According to r2SCAN meta-GGA, rhombohedral Ba₄PtO₆ (space group No. 167) has an electrons per atom (filled shells, Ba 5p) of 5.8, a band centre from the valence band top (filled shells, Ba 5p) of -11.63 eV, an electrons per atom (filled shells, Pt 5d) of 7.7, a band centre from the valence band top (filled shells, Pt 5d) of -3.66 eV, an electrons per atom (filled shells, O 2p) of 5.2 and a band centre from the valence band top (filled shells, O 2p) of -2.35 eV.